{"formula": "clean p(2×2)-reconstructed Si(100) surface with asymmetric (buckled) dimers after uptake of 6.8 Br atoms/nm²", "case": "removal of one surface atom as SiBr2(g), periodic surface cell, 1.18 nm² in area", "xc": "HSE06//r2SCAN+rVV10", "remark": "not checked against measurements; an upper bound", "E_removal (easiest site found, any ligands from the surface) [eV]": 5.05}